DFT results

r²SCAN-D4//ωB97X-D3(BJ) gives the reaction CoOF2(g) → CoF2(g) + O(g) (remark: not checked against measurements) a BDE(0 K) of 3.02 eV.

r2SCAN meta-GGA gives Y–Si co-doped polar o-phase HfO2 (Pca2_1) with Y on 6.25% and Si on 3.12% of cation sites, compensated by vacancies on 1.56% of O sites (cell relaxed to zero stress, single Hf29Y2SiO63 SQS, all units switched together through Pbcm, oxygen penetrating the cation planes) (remark: the same calculation in r2SCAN+rVV10 missed its lab check; real films switch at far lower fields) an intrinsic switching field from the maximum slope of the energy path, forward of 21.7 MV/cm and an intrinsic coercive field for backward switching, from the steepest slope of the energy path of 24.4 MV/cm.